First-principles data

According to derived from r2SCAN and from AFQMC on cohesion (with the RPA's size correction), InAl2N3 [Cmc21] has a volumetric cohesive energy from auxiliary-field quantum Monte Carlo of 0.4366 eV/Å³. At the r²SCAN level, La3RhPd [R3] shows a K_0 of 55 GPa. According to HSE06, Cd4BeTe5 [I-4] has a calculated E_gap of 1.98 eV. According to r²SCAN, K2ZnTe2 [Ibam] has a r2SCAN electronic dielectric constant of 4.54.